First-principles data

At the r²SCAN level, Cr$_{3}$Ti$_{3}$Si$_{2}$ (space group R32) shows a density of states within about 0.4 eV of the Fermi level of 1.093 states/eV per atom.
According to r2SCAN+D3(BJ), BiSb$_{3}$S$_{2}$Se$_{4}$ (space group Pm) has a formation energy of -0.32 eV per atom.
At the HSE level, a sheet of PdGeS3 (space group Cmc21) (3 layers) (remark: doubtful: the cell may not be fully relaxed) shows an ionization energy of 6.15 eV.
According to r2SCAN+rVV10, Ti substituting for Mo in VMo2CrN4 (space group P-6m2) (1 in 8) has a density of states within about 0.4 eV of the Fermi level of 0.441 states/eV per atom.
According to HISS, Cu$_{5}$AgCo (space group P1) has a density of states within about 0.4 eV of the Fermi level of 0.222 states/eV per atom and a largest spin moment on one atom of 1.982 μB.
According to r2SCAN+D3(BJ), S substituting for F (site 1 of 2) in Li5HF4 (space group R-3m) (1 in 16) has a calculated widest gap near the Fermi level of 4.716 eV and a calculated gap between filled and empty levels of 0.000 eV.
According to r²SCAN, the Ir$_{Ru}$ defect in Ga$_{2}$RuCa (space group R-3m) (1 out of 8) has a lattice constant a of 4.203 Å, a lattice constant c of 15.73 Å, a mean distance from the doped site to its 6 nearest neighbours of 2.524 Å and a change in volume per atom of -0.018 %.
According to DFT-LDA, the (100) surface of HfZrSn2S8 (space group I-4m2) (12.5 Å film) (remark: doubtful: it includes the strain energy of another functional's geometry) has a surface energy of 0.46 J/m².
According to PET-MAD-S 1.6 (machine-learned potential), the Y$_{i}$[0] defect in GaYLa$_{2}$N (space group P4/mmm) (30-atom cell, chemical potentials of the pure elements) (remark: doubtful: the cell's symmetry or starting geometry may have kept it from a lower structure) has a formation energy of 3.25 eV.
According to BEEF-vdW, Co$_{2}$IrTi$_{3}$ (space group P-3m1) has a density of states within about 0.4 eV of the Fermi level of 0.907 states/eV per atom, a spin polarisation near the Fermi level of 22.20 % and a largest spin moment on one atom of 1.237 μB.
At the HSE level, the Al$_{Zn}$ defect in ZnLaC (space group C2/m) (1 out of 8) shows a density of states within about 0.4 eV of the Fermi level of 0.530 states/eV per atom.
According to SevenNet-0 (machine-learned potential), Fe$_{3}$RuTi$_{4}$ (space group P4/mmm) has a lowest optical phonon at the zone centre (negative if imaginary) of 53.53 cm⁻¹.
At the DFT-LDA level, scheelite-type lithium scandium tetrafluoride (remark: doubtful: it includes the strain energy of another functional's geometry) shows a formation energy of -3.85 eV per atom.
According to r2SCAN+SOC, Ge substituting for Al in Hf2Cr3Al (space group R-3m) (1 in 4) has a substitution energy of -0.61 eV.
According to DFT-LDA, Ni substituting for Mg in post-perovskite MgGeO3 (space group Cmcm) (1 in 6) has a net spin moment of the cell of 2 μB and a largest spin moment on one atom of 1.503 μB.
According to DFT-LDA, Sn$_{3}$GaMg$_{4}$Sr$_{4}$ (space group Pm) (remark: doubtful: it includes the strain energy of another functional's geometry) has a formation energy of -0.55 eV per atom.